First-principles data

Al replacing Ga, plus added F, near the interface of an amorphous Al2O3 layer on amorphous InGaZnO4, distance from interface 1 into the amorphous InGaZnO4: 0.4 Å
functional: HSE06
remark: one site in one model; includes a wider rearrangement of the stack; not checked against measurements
binding energy (positive if bound) relative to interstitial F 6.3 Å into the amorphous InGaZnO4 (Fermi level at the VBM of amorphous InGaZnO4): 2.49 eV
binding energy (positive if bound) relative to interstitial F 6.3 Å into the amorphous InGaZnO4 (Fermi level at mid-gap of amorphous InGaZnO4): 1.18 eV
binding energy (positive if bound) relative to interstitial F 6.3 Å into the amorphous InGaZnO4 (Fermi level at the CBM of amorphous InGaZnO4): 0.09 eV